First-principles data

With DFT-r2SCAN, we obtain for Y5SiS4 (I4/m) an electron-phonon resistivity at 300 K of 20 μΩ·cm.

Calculations on YPt2In (P63/mmc) with DFT-r2SCAN yield an electron-phonon resistivity at 300 K of 23 μΩ·cm.

With DFT-r2SCAN, we obtain for Sr2Au6Ge3 (R-3c) an electron-phonon resistivity at 300 K of 99 μΩ·cm.

Calculations on Ho6ScSe8 (Fm-3m) with DFT-r2SCAN yield an electron-phonon resistivity at 300 K of 36 μΩ·cm.